Calculated properties

trigonal ordered In0.5Ga0.5Se0.75Te0.25 [P3m1], gallium-site cadmium (next to 1 In and 3 Se), 1 out of 8 by r²SCAN+D3(BJ) (remark: doubtful: the moment doesn't fit the electron count, so bands are partly filled on this k-mesh) => theoretical widest gap in the density of states around E_F 0.419 eV, theoretical HOMO-LUMO gap 0.000 eV